Computed values

crystal; system; method; remark; result
S on the Si site at the (114)[1-10] symmetric tilt grain boundary in C11b MoSi2; one solute atom per 0.81 nm²; r²SCAN; not checked against measurements; segregation energy from a substitutional site in bulk MoSi2 (negative if bound) (most stable site) -1.34 eV
Cl in place of Si at the MoSi2(110) (tetragonal) / TiN(111) (N-terminated) coincidence interface; substituting for Si 1.4 Å from the interface plane, one solute atom per 0.71 nm², matched at 4:9 surface cells, rotated by 0.1°, TiN strained by 0.9% and 0.6%; r²SCAN; "not checked against measurements; an idealized interface, with no sites tried inside the TiN"; segregation energy from a substitutional site in bulk MoSi2 (negative if bound) -2.73 eV